Relaxed structures from a DFT study of the reaction N-H* + N-Ta(NH2)4* → (N)2Ta(NH2)3* + NH3 (condensation; following N-H* + TaCl5 → N-TaCl4* + HCl and then N-TaCl4* + NH3 → N-TaCl3(NH2)* + HCl and then N-TaCl3(NH2)* + NH3 → N-TaCl2(NH2)2* + HCl and then N-TaCl2(NH2)2* + NH3 → N-TaCl(NH2)3* + HCl and then N-TaCl(NH2)3* + NH3 → N-Ta(NH2)4* + HCl; the grafted Ta is bonded to one N of the surface) on AlN(10-10), with one NH2 on each top Al and one H on each top N

They can include metastable forms and reference structures, such as a clean host or a free molecule. Learned potentials proposed many of the starting structures, and made any amorphous part.

A slab (Al48Cl4H35N60Ta), relaxed in r2SCAN+rVV10 with the first 72 atoms held:
148
Lattice="10.556 0 0 -4.6852 8.7729 0 0 0 30" pbc="T T F"
H 1.182 0.505 6
H 3.919 1.971 6
H 6.657 3.428 6
H -1.161 4.895 6
H 1.577 6.352 6
H 4.315 7.818 6
H 2.739 0.37 6.476
H 5.476 1.83 6.475
H 8.215 3.294 6.476
H 0.396 4.754 6.476
H 3.135 6.218 6.476
H 5.872 7.679 6.476
N 1.778 0.233 6.77
N 4.515 1.695 6.77
N 7.253 3.156 6.771
N -0.566 4.62 6.77
N 2.173 6.081 6.771
N 4.91 7.544 6.77
H 8.093 1.277 7.665
H 0.274 2.738 7.665
H 3.012 4.201 7.665
H 5.75 5.662 7.665
H -2.068 7.125 7.665
H 0.67 8.586 7.665
Al 1.391 0.721 8.49
Al 4.128 2.183 8.49
Al 6.866 3.645 8.49
Al -0.952 5.107 8.49
Al 1.786 6.569 8.49
Al 4.524 8.031 8.49
N 8.298 0.921 8.607
N 0.48 2.384 8.607
N 3.218 3.846 8.607
N 5.956 5.308 8.607
N -1.863 6.77 8.607
N 0.875 8.232 8.607
N 3.023 0.95 9.423
N 5.761 2.412 9.423
N -2.057 3.875 9.423
N 0.681 5.337 9.423
N 3.418 6.799 9.423
N -4.4 8.261 9.423
Al 6.633 0.752 9.457
Al 9.371 2.214 9.457
Al 1.553 3.676 9.457
Al 4.29 5.138 9.457
Al 7.028 6.6 9.457
Al -0.79 8.062 9.457
Al 0.003 0.001 11.213
N 6.924 0.212 11.232
Al 2.741 1.463 11.213
N -0.894 1.674 11.232
Al 5.479 2.925 11.213
N 1.843 3.136 11.232
Al -2.339 4.387 11.213
N 4.581 4.598 11.232
Al 0.398 5.849 11.213
N -3.237 6.06 11.232
Al 3.136 7.311 11.213
N -0.499 7.522 11.232
Al 5.278 0.001 12.131
N 1.648 0.213 12.116
Al 8.016 1.463 12.131
N 4.386 1.676 12.116
Al 0.198 2.925 12.131
N 7.124 3.138 12.116
Al 2.936 4.387 12.131
N -0.694 4.6 12.116
Al 5.673 5.849 12.131
N 2.043 6.062 12.116
Al -2.145 7.311 12.131
N 4.781 7.524 12.116
Al 1.371 0.732 13.908
N 8.293 0.944 13.922
Al 4.106 2.192 13.906
N 0.479 2.406 13.917
Al 6.844 3.656 13.905
N 3.215 3.868 13.916
Al -0.971 5.121 13.906
N 5.948 5.33 13.916
Al 1.766 6.58 13.909
N -1.865 6.796 13.92
Al 4.5 8.042 13.908
N 0.872 8.253 13.922
Al 6.647 0.727 14.822
N 3.015 0.94 14.808
Al -1.165 2.196 14.812
N 5.755 2.4 14.802
Al 1.571 3.659 14.817
N -2.063 3.866 14.799
Al 4.303 5.118 14.821
N 0.674 5.333 14.809
Al 7.039 6.583 14.811
N 3.41 6.796 14.817
Al -0.771 8.041 14.829
N 6.144 8.258 14.812
Al 10.539 0.02 16.59
N 6.935 0.213 16.625
Al 2.734 1.489 16.585
N -0.888 1.683 16.608
Al 5.454 2.945 16.575
N 1.849 3.141 16.598
Al -2.356 4.421 16.569
N 4.581 4.6 16.601
Al 0.39 5.869 16.593
N -3.24 6.07 16.587
Al 3.119 7.317 16.603
N -0.485 7.528 16.623
N 1.648 0.203 17.43
N 4.4 1.647 17.428
N 7.127 3.126 17.414
N -0.695 4.583 17.424
N 2.053 6.025 17.447
Al 8.017 1.481 17.474
Al 0.226 2.934 17.526
Al 5.697 5.812 17.536
Al -2.136 7.291 17.527
N 4.789 7.499 17.45
Al 2.96 4.352 17.561
Al 0.606 8.763 17.571
H 6.882 3.513 18.341
H 1.517 0.461 18.409
H 4.164 2.022 18.363
H -0.909 4.944 18.366
H 1.892 6.337 18.412
H 4.639 7.695 18.444
N 3.325 3.735 19.227
N 6.077 5.25 19.222
N -1.866 6.758 19.229
N 8.429 1.26 19.328
N 0.364 2.533 19.314
N 0.976 8.351 19.311
H 9.398 1.668 19.493
H 4.255 3.9 19.593
H 7.02 5.427 19.552
H -0.941 6.913 19.607
H 8.447 0.307 19.713
H 1.228 2.147 19.678
H 0.16 3.311 19.937
H 7.785 1.735 19.965
H 2.678 3.915 19.985
H 5.446 5.432 19.992
H -2.494 7.014 19.98
Cl 3.61 7.201 20.824
Cl 0.838 5.56 21.033
Ta 1.264 7.915 21.001
Cl 6.759 1.104 22.041
Cl -0.79 8.252 22.063

A slab (Al48Cl4H35N60Ta), relaxed in r2SCAN+rVV10 with the first 72 atoms held:
148
Lattice="10.556 0 0 -4.6852 8.7729 0 0 0 30" pbc="T T F"
H 1.182 0.505 6
H 3.919 1.971 6
H 6.657 3.428 6
H -1.161 4.895 6
H 1.577 6.352 6
H 4.315 7.818 6
H 2.739 0.37 6.476
H 5.476 1.83 6.475
H 8.215 3.294 6.476
H 0.396 4.754 6.476
H 3.135 6.218 6.476
H 5.872 7.679 6.476
N 1.778 0.233 6.77
N 4.515 1.695 6.77
N 7.253 3.156 6.771
N -0.566 4.62 6.77
N 2.173 6.081 6.771
N 4.91 7.544 6.77
H 8.093 1.277 7.665
H 0.274 2.738 7.665
H 3.012 4.201 7.665
H 5.75 5.662 7.665
H -2.068 7.125 7.665
H 0.67 8.586 7.665
Al 1.391 0.721 8.49
Al 4.128 2.183 8.49
Al 6.866 3.645 8.49
Al -0.952 5.107 8.49
Al 1.786 6.569 8.49
Al 4.524 8.031 8.49
N 8.298 0.921 8.607
N 0.48 2.384 8.607
N 3.218 3.846 8.607
N 5.956 5.308 8.607
N -1.863 6.77 8.607
N 0.875 8.232 8.607
N 3.023 0.95 9.423
N 5.761 2.412 9.423
N -2.057 3.875 9.423
N 0.681 5.337 9.423
N 3.418 6.799 9.423
N -4.4 8.261 9.423
Al 6.633 0.752 9.457
Al 9.371 2.214 9.457
Al 1.553 3.676 9.457
Al 4.29 5.138 9.457
Al 7.028 6.6 9.457
Al -0.79 8.062 9.457
Al 0.003 0.001 11.213
N 6.924 0.212 11.232
Al 2.741 1.463 11.213
N -0.894 1.674 11.232
Al 5.479 2.925 11.213
N 1.843 3.136 11.232
Al -2.339 4.387 11.213
N 4.581 4.598 11.232
Al 0.398 5.849 11.213
N -3.237 6.06 11.232
Al 3.136 7.311 11.213
N -0.499 7.522 11.232
Al 5.278 0.001 12.131
N 1.648 0.213 12.116
Al 8.016 1.463 12.131
N 4.386 1.676 12.116
Al 0.198 2.925 12.131
N 7.124 3.138 12.116
Al 2.936 4.387 12.131
N -0.694 4.6 12.116
Al 5.673 5.849 12.131
N 2.043 6.062 12.116
Al -2.145 7.311 12.131
N 4.781 7.524 12.116
Al 1.371 0.731 13.905
N 8.293 0.944 13.919
Al 4.109 2.196 13.904
N 0.478 2.408 13.914
Al 6.845 3.656 13.908
N 3.215 3.87 13.918
Al -0.972 5.119 13.908
N 5.95 5.327 13.919
Al 1.766 6.579 13.91
N -1.867 6.792 13.922
Al 4.5 8.041 13.906
N 0.872 8.253 13.92
Al 6.648 0.73 14.825
N 3.02 0.941 14.8
Al -1.167 2.197 14.812
N 5.755 2.405 14.807
Al 1.568 3.659 14.819
N -2.064 3.872 14.814
Al 4.304 5.118 14.825
N 0.669 5.333 14.814
Al 7.04 6.574 14.816
N 3.409 6.792 14.81
Al -0.77 8.041 14.818
N 6.15 8.248 14.797
Al 10.534 0.023 16.569
N 6.919 0.215 16.614
Al 2.731 1.497 16.571
N -0.885 1.682 16.585
Al 5.456 2.941 16.584
N 1.852 3.147 16.597
Al -2.349 4.403 16.594
N 4.588 4.599 16.612
Al 0.392 5.861 16.6
N -3.234 6.058 16.617
Al 3.12 7.333 16.594
N -0.498 7.519 16.62
N 1.652 0.205 17.402
N 4.392 1.652 17.431
N 7.124 3.116 17.427
N 2.053 6.039 17.437
N 4.794 7.501 17.427
Al 8.05 1.439 17.529
Al 0.229 2.884 17.539
N -0.686 4.569 17.455
Al 5.673 5.833 17.547
Al -2.15 7.333 17.467
Al 2.953 4.366 17.555
Al 0.606 8.763 17.556
H 1.411 0.592 18.332
H 4.166 2.001 18.375
H 7.002 3.345 18.413
H -0.749 4.819 18.447
H 1.899 6.351 18.404
H 4.563 7.894 18.355
N 8.476 1.004 19.206
N 0.653 2.311 19.215
N 3.284 3.815 19.258
N 5.991 5.582 19.341
N -2.138 6.965 19.341
N 0.791 8.288 19.3
H 1.604 2.508 19.514
H -3.07 6.496 19.538
H 9.419 1.072 19.56
H 4.192 4.074 19.624
H -1.406 6.359 19.73
H 6.289 4.732 19.802
H -2.073 7.794 19.936
H 7.844 0.887 19.983
H 0.058 2.521 20.006
H 2.627 4.107 19.975
H 5.304 6.005 19.96
Cl 0.337 5.455 20.761
Ta 1.041 7.811 20.982
Cl 3.227 6.881 21.063
Cl 6.536 0.991 22.004
Cl -1.022 8.166 22.079

A slab (Al48Cl4H35N60Ta), relaxed in r2SCAN+rVV10 with the first 72 atoms held:
148
Lattice="10.556 0 0 -4.6852 8.7729 0 0 0 30" pbc="T T F"
H 1.182 0.505 6
H 3.919 1.971 6
H 6.657 3.428 6
H -1.161 4.895 6
H 1.577 6.352 6
H 4.315 7.818 6
H 2.739 0.37 6.476
H 5.476 1.83 6.475
H 8.215 3.294 6.476
H 0.396 4.754 6.476
H 3.135 6.218 6.476
H 5.872 7.679 6.476
N 1.778 0.233 6.77
N 4.515 1.695 6.77
N 7.253 3.156 6.771
N -0.566 4.62 6.77
N 2.173 6.081 6.771
N 4.91 7.544 6.77
H 8.093 1.277 7.665
H 0.274 2.738 7.665
H 3.012 4.201 7.665
H 5.75 5.662 7.665
H -2.068 7.125 7.665
H 0.67 8.586 7.665
Al 1.391 0.721 8.49
Al 4.128 2.183 8.49
Al 6.866 3.645 8.49
Al -0.952 5.107 8.49
Al 1.786 6.569 8.49
Al 4.524 8.031 8.49
N 8.298 0.921 8.607
N 0.48 2.384 8.607
N 3.218 3.846 8.607
N 5.956 5.308 8.607
N -1.863 6.77 8.607
N 0.875 8.232 8.607
N 3.023 0.95 9.423
N 5.761 2.412 9.423
N -2.057 3.875 9.423
N 0.681 5.337 9.423
N 3.418 6.799 9.423
N -4.4 8.261 9.423
Al 6.633 0.752 9.457
Al 9.371 2.214 9.457
Al 1.553 3.676 9.457
Al 4.29 5.138 9.457
Al 7.028 6.6 9.457
Al -0.79 8.062 9.457
Al 0.003 0.001 11.213
N 6.924 0.212 11.232
Al 2.741 1.463 11.213
N -0.894 1.674 11.232
Al 5.479 2.925 11.213
N 1.843 3.136 11.232
Al -2.339 4.387 11.213
N 4.581 4.598 11.232
Al 0.398 5.849 11.213
N -3.237 6.06 11.232
Al 3.136 7.311 11.213
N -0.499 7.522 11.232
Al 5.278 0.001 12.131
N 1.648 0.213 12.116
Al 8.016 1.463 12.131
N 4.386 1.676 12.116
Al 0.198 2.925 12.131
N 7.124 3.138 12.116
Al 2.936 4.387 12.131
N -0.694 4.6 12.116
Al 5.673 5.849 12.131
N 2.043 6.062 12.116
Al -2.145 7.311 12.131
N 4.781 7.524 12.116
Al 1.371 0.731 13.908
N 8.293 0.944 13.922
Al 4.105 2.193 13.904
N 0.479 2.405 13.919
Al 6.846 3.654 13.905
N 3.211 3.868 13.918
Al -0.969 5.121 13.905
N 5.949 5.329 13.915
Al 1.766 6.579 13.91
N -1.864 6.796 13.919
Al 4.5 8.043 13.907
N 0.872 8.252 13.921
Al 6.644 0.727 14.82
N 3.016 0.94 14.809
Al -1.165 2.195 14.814
N 5.751 2.4 14.796
Al 1.569 3.656 14.824
N -2.057 3.867 14.795
Al 4.303 5.12 14.818
N 0.674 5.331 14.813
Al -3.516 6.582 14.809
N 3.411 6.797 14.813
Al -0.77 8.04 14.829
N 6.144 8.257 14.811
Al 10.538 0.013 16.59
N 6.929 0.208 16.62
Al 2.738 1.487 16.584
N -0.891 1.673 16.613
Al 5.452 2.947 16.571
N 1.842 3.132 16.611
Al -2.351 4.419 16.567
N 4.573 4.601 16.597
Al 0.39 5.869 16.597
N -3.236 6.07 16.583
Al 3.125 7.32 16.599
N -0.486 7.528 16.623
N 1.649 0.202 17.422
N 4.4 1.651 17.435
N 7.129 3.122 17.383
N -0.689 4.579 17.436
N 2.057 6.036 17.437
Al 8.002 1.483 17.463
Al 0.214 2.917 17.542
Al 5.703 5.797 17.534
Al -2.137 7.29 17.521
N 4.797 7.489 17.453
Al 2.951 4.359 17.551
Al 0.604 8.762 17.576
H 6.882 3.565 18.295
H 1.55 0.453 18.405
H 4.222 2.062 18.368
H -0.916 4.932 18.377
H 1.895 6.337 18.405
H 4.632 7.681 18.447
N 3.255 3.767 19.24
N 6.114 5.145 19.17
N -1.906 6.787 19.235
N 8.322 1.278 19.333
N 0.268 2.524 19.338
N 0.96 8.343 19.318
H 9.232 1.787 19.525
H 6.957 5.453 19.636
H -0.982 6.916 19.625
H 8.421 0.334 19.724
H 2.474 3.277 19.657
H 0.825 1.814 19.797
H 7.603 1.692 19.927
H 3.53 4.445 19.942
H 5.444 4.843 19.861
H 0.277 3.327 19.961
H -2.537 7.055 19.979
Cl 3.592 7.137 20.742
Cl 0.791 5.541 21.05
Ta 1.248 7.878 21.001
Cl 6.812 0.997 22.107
Cl -0.803 8.271 22.06

A slab (Al48Cl4H35N60Ta), relaxed in r2SCAN+rVV10 with the first 72 atoms held:
148
Lattice="10.556 0 0 -4.6852 8.7729 0 0 0 30" pbc="T T F"
H 1.182 0.505 6
H 3.92 1.971 6
H 6.657 3.428 6
H -1.161 4.895 6
H 1.577 6.352 6
H 4.315 7.818 6
H 2.739 0.37 6.476
H 5.476 1.83 6.475
H 8.215 3.294 6.476
H 0.396 4.754 6.476
H 3.135 6.218 6.476
H 5.872 7.679 6.476
N 1.778 0.233 6.77
N 4.515 1.695 6.77
N 7.253 3.156 6.77
N -0.566 4.62 6.77
N 2.173 6.081 6.771
N 4.91 7.544 6.77
H 8.093 1.277 7.665
H 0.274 2.738 7.665
H 3.012 4.201 7.665
H 5.75 5.662 7.665
H -2.068 7.125 7.665
H 0.67 8.586 7.665
Al 1.391 0.721 8.49
Al 4.128 2.183 8.49
Al 6.866 3.645 8.49
Al -0.952 5.107 8.49
Al 1.786 6.569 8.49
Al 4.524 8.031 8.49
N 8.298 0.921 8.608
N 0.48 2.384 8.607
N 3.218 3.846 8.607
N 5.956 5.308 8.607
N -1.863 6.77 8.607
N 0.875 8.232 8.607
N 3.023 0.95 9.423
N 5.761 2.412 9.423
N -2.057 3.875 9.423
N 0.681 5.337 9.423
N 3.418 6.799 9.423
N -4.4 8.261 9.423
Al 6.633 0.752 9.457
Al 9.371 2.214 9.457
Al 1.553 3.676 9.457
Al 4.29 5.138 9.457
Al 7.028 6.6 9.457
Al -0.79 8.062 9.457
Al 0.003 0.001 11.213
N 6.924 0.212 11.232
Al 2.741 1.463 11.213
N -0.894 1.674 11.232
Al 5.479 2.925 11.213
N 1.844 3.136 11.232
Al -2.339 4.387 11.213
N 4.581 4.598 11.232
Al 0.398 5.849 11.213
N -3.237 6.06 11.232
Al 3.136 7.311 11.213
N -0.499 7.522 11.232
Al 5.278 0.001 12.131
N 1.648 0.214 12.116
Al 8.016 1.463 12.131
N 4.386 1.676 12.116
Al 0.198 2.925 12.131
N 7.124 3.138 12.116
Al 2.936 4.387 12.131
N -0.694 4.6 12.116
Al 5.673 5.849 12.131
N 2.043 6.062 12.116
Al -2.145 7.311 12.131
N 4.781 7.524 12.116
Al 1.372 0.733 13.905
N 8.29 0.943 13.919
Al 4.111 2.194 13.906
N 0.477 2.408 13.915
Al 6.846 3.656 13.908
N 3.213 3.867 13.916
Al -0.97 5.12 13.908
N 5.949 5.327 13.917
Al 1.766 6.58 13.909
N -1.867 6.792 13.922
Al 4.501 8.043 13.906
N 0.871 8.252 13.922
Al 6.646 0.726 14.83
N 3.021 0.94 14.802
Al -1.17 2.197 14.811
N 5.759 2.405 14.808
Al 1.569 3.657 14.821
N -2.064 3.874 14.812
Al 4.301 5.116 14.818
N 0.672 5.333 14.816
Al 7.039 6.576 14.813
N 3.41 6.793 14.809
Al -0.771 8.04 14.823
N -4.405 8.251 14.799
Al 10.537 0.03 16.569
N 6.915 0.203 16.622
Al 2.737 1.491 16.576
N -0.898 1.681 16.586
Al 5.458 2.941 16.586
N 1.846 3.137 16.599
Al -2.347 4.411 16.59
N 4.579 4.596 16.598
Al 0.4 5.865 16.602
N 7.312 6.06 16.61
Al 3.122 7.327 16.592
N -0.503 7.515 16.625
N 1.654 0.202 17.413
N 4.401 1.643 17.429
N 7.132 3.128 17.431
N -0.679 4.578 17.448
N 2.067 6.031 17.444
N 4.794 7.512 17.424
Al 8.031 1.442 17.527
Al 0.217 2.884 17.534
Al 5.654 5.83 17.528
Al -2.157 7.321 17.476
Al 2.953 4.346 17.559
Al 0.598 8.755 17.575
H 1.468 0.618 18.342
H 4.215 2.054 18.361
H 6.988 3.376 18.411
H -0.757 4.811 18.442
H 1.897 6.337 18.41
H 4.616 7.891 18.366
N 8.323 0.914 19.228
N 0.466 2.261 19.221
N 3.26 3.694 19.221
N 5.91 5.514 19.318
N -2.199 6.87 19.333
N 0.74 8.212 19.314
H -0.206 1.574 19.547
H -3.093 6.316 19.502
H 7.69 0.215 19.594
H 2.59 3.033 19.596
H 5.816 4.581 19.703
H -1.432 6.306 19.718
H 5.343 6.094 19.931
H 8.443 1.571 19.989
H 0.651 2.893 19.99
H 3.498 4.328 19.973
H -2.211 7.674 19.965
Cl 0.227 5.378 20.816
Cl 3.14 6.758 21.024
Ta 0.948 7.719 21
Cl 6.513 0.821 22.082
Cl -1.124 8.128 22.059

A slab (Al48Cl4H35N60Ta), relaxed in r2SCAN+rVV10 with the first 72 atoms held:
148
Lattice="10.556 0 0 -4.6852 8.7729 0 0 0 30" pbc="T T F"
H 1.182 0.505 6
H 3.919 1.971 6
H 6.657 3.428 6
H -1.161 4.895 6
H 1.577 6.352 6
H 4.315 7.818 6
H 2.739 0.37 6.476
H 5.476 1.83 6.475
H 8.215 3.294 6.476
H 0.396 4.754 6.476
H 3.135 6.218 6.476
H 5.872 7.679 6.476
N 1.778 0.233 6.77
N 4.515 1.695 6.77
N 7.253 3.156 6.771
N -0.566 4.62 6.77
N 2.173 6.081 6.771
N 4.91 7.544 6.77
H 8.093 1.277 7.665
H 0.274 2.738 7.665
H 3.012 4.201 7.665
H 5.75 5.662 7.665
H -2.068 7.125 7.665
H 0.67 8.586 7.665
Al 1.391 0.721 8.49
Al 4.128 2.183 8.49
Al 6.866 3.645 8.49
Al -0.952 5.107 8.49
Al 1.786 6.569 8.49
Al 4.524 8.031 8.49
N 8.298 0.921 8.607
N 0.48 2.384 8.607
N 3.218 3.846 8.607
N 5.956 5.308 8.607
N -1.863 6.77 8.607
N 0.875 8.232 8.607
N 3.023 0.95 9.423
N 5.761 2.412 9.423
N -2.057 3.875 9.423
N 0.681 5.337 9.423
N 3.418 6.799 9.423
N -4.4 8.261 9.423
Al 6.633 0.752 9.457
Al 9.371 2.214 9.457
Al 1.553 3.676 9.457
Al 4.29 5.138 9.457
Al 7.028 6.6 9.457
Al -0.79 8.062 9.457
Al 0.003 0.001 11.213
N 6.924 0.212 11.232
Al 2.741 1.463 11.213
N -0.894 1.674 11.232
Al 5.479 2.925 11.213
N 1.843 3.136 11.232
Al -2.339 4.387 11.213
N 4.581 4.598 11.232
Al 0.398 5.849 11.213
N -3.237 6.06 11.232
Al 3.136 7.311 11.213
N -0.499 7.522 11.232
Al 5.278 0.001 12.131
N 1.648 0.213 12.116
Al 8.016 1.463 12.131
N 4.386 1.676 12.116
Al 0.198 2.925 12.131
N 7.124 3.138 12.116
Al 2.936 4.387 12.131
N -0.694 4.6 12.116
Al 5.673 5.849 12.131
N 2.043 6.062 12.116
Al -2.145 7.311 12.131
N 4.781 7.524 12.116
Al 1.371 0.731 13.907
N 8.294 0.943 13.921
Al 4.106 2.191 13.906
N 0.479 2.406 13.917
Al 6.844 3.656 13.904
N 3.215 3.868 13.916
Al -0.971 5.12 13.906
N 5.949 5.33 13.915
Al 1.767 6.579 13.909
N -1.865 6.795 13.919
Al 4.501 8.042 13.908
N 0.873 8.253 13.921
Al 6.648 0.727 14.821
N 3.015 0.939 14.808
Al -1.164 2.195 14.812
N 5.755 2.4 14.801
Al 1.571 3.658 14.817
N -2.062 3.865 14.798
Al 4.304 5.117 14.822
N 0.675 5.331 14.809
Al 7.04 6.582 14.811
N 3.41 6.795 14.817
Al -0.77 8.04 14.828
N 6.144 8.257 14.813
Al 10.541 0.018 16.591
N 6.937 0.212 16.623
Al 2.735 1.487 16.585
N -0.886 1.681 16.609
Al 5.454 2.943 16.575
N 1.85 3.139 16.598
Al -2.355 4.42 16.569
N 4.581 4.598 16.601
Al 0.391 5.867 16.592
N -3.24 6.068 16.587
Al 3.12 7.315 16.603
N -0.484 7.526 16.62
N 1.65 0.199 17.431
N 4.402 1.644 17.426
N 7.128 3.124 17.412
N -0.694 4.581 17.423
N 2.054 6.023 17.446
Al 8.018 1.479 17.474
Al 0.227 2.932 17.527
Al 5.698 5.809 17.538
Al -2.134 7.287 17.526
N 4.79 7.498 17.451
Al 2.961 4.349 17.562
Al 0.607 8.76 17.568
H 6.886 3.51 18.341
H 1.524 0.457 18.411
H 4.167 2.021 18.361
H -0.911 4.94 18.364
H 1.892 6.335 18.412
H 4.639 7.694 18.445
N 3.332 3.732 19.226
N 6.081 5.251 19.224
N -1.857 6.749 19.227
N 8.424 1.265 19.329
N 0.358 2.544 19.318
N 0.978 8.346 19.307
H 9.386 1.689 19.497
H 7.026 5.43 19.547
H 4.259 3.906 19.595
H -0.925 6.887 19.593
H 8.456 0.315 19.718
H 1.198 2.121 19.695
H 0.177 3.333 19.934
H 7.77 1.731 19.963
H 2.68 3.888 19.984
H 5.456 5.425 20
H -2.47 7.017 19.986
Cl 3.608 7.224 20.852
Cl 0.841 5.57 21.048
Ta 1.258 7.927 21.001
Cl 6.728 1.141 22.019
Cl -0.805 8.263 22.05

A slab (Al48Cl3H37N61Ta), relaxed in r2SCAN+rVV10 with the first 72 atoms held:
150
Lattice="10.556 0 0 -4.6852 8.7729 0 0 0 30" pbc="T T F"
H 1.182 0.505 6
H 3.919 1.971 6
H 6.657 3.428 6
H -1.161 4.895 6
H 1.577 6.352 6
H 4.315 7.818 6
H 2.739 0.37 6.476
H 5.476 1.83 6.475
H 8.215 3.294 6.476
H 0.396 4.754 6.476
H 3.135 6.218 6.476
H 5.872 7.679 6.476
N 1.778 0.233 6.77
N 4.515 1.695 6.77
N 7.253 3.156 6.771
N -0.566 4.62 6.77
N 2.173 6.081 6.771
N 4.91 7.544 6.77
H 8.093 1.277 7.665
H 0.274 2.738 7.665
H 3.012 4.201 7.665
H 5.75 5.662 7.665
H -2.068 7.125 7.665
H 0.67 8.586 7.665
Al 1.391 0.721 8.49
Al 4.128 2.183 8.49
Al 6.866 3.645 8.49
Al -0.952 5.107 8.49
Al 1.786 6.569 8.49
Al 4.524 8.031 8.49
N 8.298 0.921 8.607
N 0.48 2.384 8.607
N 3.218 3.846 8.607
N 5.956 5.308 8.607
N -1.863 6.77 8.607
N 0.875 8.232 8.607
N 3.023 0.95 9.423
N 5.761 2.412 9.423
N -2.057 3.875 9.423
N 0.681 5.337 9.423
N 3.418 6.799 9.423
N -4.4 8.261 9.423
Al 6.633 0.752 9.457
Al 9.371 2.214 9.457
Al 1.553 3.676 9.457
Al 4.29 5.138 9.457
Al 7.028 6.6 9.457
Al -0.79 8.062 9.457
Al 0.003 0.001 11.213
N 6.924 0.212 11.232
Al 2.741 1.463 11.213
N -0.894 1.674 11.232
Al 5.479 2.925 11.213
N 1.843 3.136 11.232
Al -2.339 4.387 11.213
N 4.581 4.598 11.232
Al 0.398 5.849 11.213
N -3.237 6.06 11.232
Al 3.136 7.311 11.213
N -0.499 7.522 11.232
Al 5.278 0.001 12.131
N 1.648 0.213 12.116
Al 8.016 1.463 12.131
N 4.386 1.676 12.116
Al 0.198 2.925 12.131
N 7.124 3.138 12.116
Al 2.936 4.387 12.131
N -0.694 4.6 12.116
Al 5.673 5.849 12.131
N 2.043 6.062 12.116
Al -2.145 7.311 12.131
N 4.781 7.524 12.116
Al 1.371 0.732 13.908
N 8.296 0.943 13.921
Al 4.107 2.192 13.906
N 0.478 2.405 13.918
Al 6.844 3.655 13.905
N 3.215 3.867 13.916
Al -0.971 5.12 13.906
N 5.949 5.33 13.916
Al 1.766 6.579 13.908
N -1.866 6.794 13.918
Al 4.501 8.042 13.908
N 0.873 8.253 13.92
Al 6.649 0.727 14.82
N 3.014 0.94 14.808
Al -1.164 2.194 14.816
N 5.755 2.4 14.802
Al 1.571 3.657 14.819
N -2.063 3.864 14.799
Al 4.304 5.116 14.822
N 0.675 5.331 14.806
Al -3.515 6.582 14.812
N 3.411 6.794 14.814
Al -0.771 8.041 14.826
N 6.145 8.258 14.814
Al 10.54 0.019 16.593
N 6.938 0.213 16.618
Al 2.735 1.486 16.586
N -0.888 1.681 16.617
Al 5.455 2.94 16.577
N 1.848 3.137 16.601
Al -2.354 4.417 16.57
N 4.582 4.595 16.601
Al 0.389 5.87 16.587
N -3.236 6.067 16.588
Al 3.118 7.317 16.599
N -0.487 7.527 16.614
N 1.649 0.199 17.434
N 4.402 1.642 17.429
N 7.128 3.124 17.419
N -0.694 4.585 17.42
N 2.053 6.023 17.439
N 4.79 7.493 17.445
Al 8.015 1.476 17.485
Al 0.224 2.936 17.533
Al 5.7 5.808 17.532
Al -2.131 7.287 17.528
Al 2.959 4.352 17.561
Al 0.61 8.756 17.568
H 1.527 0.458 18.415
H 4.17 2.021 18.364
H 6.891 3.501 18.35
H -0.911 4.952 18.36
H 1.88 6.354 18.397
H 4.644 7.681 18.44
N 3.335 3.75 19.23
N 6.08 5.271 19.228
N -1.826 6.756 19.229
N 8.417 1.229 19.336
N 0.344 2.586 19.331
N 0.993 8.303 19.282
H 9.327 1.734 19.529
H 7.031 5.432 19.544
H 8.574 0.264 19.646
H 4.259 3.959 19.592
H -0.895 6.958 19.572
H 1.159 2.126 19.721
H 0.204 3.4 19.925
H 7.714 1.516 20.037
H 2.679 3.909 19.985
H 5.462 5.498 19.997
H -2.442 7 19.994
Cl 3.673 7.219 20.907
Ta 1.315 7.936 20.994
Cl 0.872 5.581 21.211
N 6.808 0.864 21.767
Cl -0.735 8.459 22.018
H 6.193 1.614 22.057
H 7.601 0.826 22.393
